First-principles data

formula; space group; case; method; remark; result
La2Pb5Sn3; Cmmm; (010) surface plane; r2SCAN; -; surface energy 0.25 J/m²
Nd2Ti2O7; Fd-3m; -; HSE06; 4f levels left out; calculated band gap 4.51 eV